Calculated properties

Crystal, Symmetry, System, Theory, Remark, Result
zincblende InAs, F-43m, "point defect H_As, +2 charge state, H relaxes to an interstitial-like position next to the vacated site", PBEsol, -, distance r(H–In) to the 2 nearest In atoms adjacent to H or to its site before relaxation 2.07 Å; hydrogen–indium separation for the 3rd to 4th closest In atoms in the combined coordination environment of H and its starting site 3.90 Å
zincblende InP, F-43m, "point defect H_i, charge state -1", HSE06, "rough, as it relaxed to another structure than r2SCAN's; that move may be an artifact of one k-point", dNN(H–In) 2.00 Å; d(H–In) for the 2nd–3rd nearest In atoms 2.49 Å; distance between H and its 4th closest In neighbour 2.53 Å; H–P distance to the 2 nearest P neighbors 3.00 Å; H–P distance (3rd nearest P atom) 3.02 Å; distance between H and its 4th closest P neighbour 3.07 Å
hexagonal InN, -, "point defect H_N, charge state +2", PBEsol, -, H–In distance to the 3 nearest In neighbors 2.26 Å; distance between H and its 4th closest In neighbour 2.64 Å
bixbyite In2O3, Ia-3, "point defect H_O, charge state +1", PBEsol, -, dNN(H–In) 2.05 Å; interatomic distance r_H–In (2nd nearest In) 2.16 Å; H–In distance (3rd nearest In atom) 2.46 Å; distance between H and its 4th closest In neighbour 2.51 Å